Simulation summary

DFT (r2SCAN) run on tetragonal Mg2NiIn (P4/mmm, no. 123) finished: mean Bader charge (Mg) = 1.53 e, mean Bader charge (Ni) = -2.09 e, mean Bader charge (In) = -0.97 e
DFT (r2SCAN) run on tetragonal La2IrPdCu (P4/nmm, no. 129) finished: mean Bader charge (La) = 1.44 e, mean Bader charge (Ir) = -1.65 e, mean Bader charge (Pd) = -1.12 e, mean Bader charge (Cu) = -0.12 e
DFT (r2SCAN) run on hexagonal Ca2PdGe3 (P6/mmm, no. 191) finished: mean Bader charge (Ca) = 1.43 e, mean Bader charge (Pd) = -0.92 e, mean Bader charge (Ge) = -0.64 e
DFT (r2SCAN) run on monoclinic La8Co3Rh (Cm, no. 8) finished: mean Bader charge (La) = 0.78 e, mean Bader charge (Co) = -1.48 e, mean Bader charge (Rh) = -1.75 e